Simulation summary

DFT (LDA) run on InCuBr4 (space group P2/m) (remark: doubtful: the gap is so narrow that the bands may be inverted) finished: electron effective mass m* = 0.38 m₀
DFT-PBE run on GeSi9 (space group R3m) finished: electron effective mass m* = 0.27 m₀
DFT-r2SCAN run on PtSnS4 (space group P3m1) finished: electron effective mass m* = 0.54 m₀
vdW-DF-cx run on Ba3SiSe (space group P3m1) (remark: doubtful) finished: electron effective mass m* = 0.46 m₀
DFT-PBEsol run on ZnPbSeTe (space group R3m) finished: electron effective mass m* = 0.40 m₀
DFT-PBEsol run on TiHfO4 (space group Pmn2_1), uniaxially strained by +3% along [010] finished: electron effective mass m* = 0.97 m₀
DFT-PBE run on BaCaRe2H18 (space group P-3m1), +3.6% uniaxial strain along [0001], other dimensions held (remark: doubtful) finished: electron effective mass m* = 1.56 m₀
DFT-r2SCAN run on InCsI4 (space group Cmmm) finished: electron effective mass m* = 0.41 m₀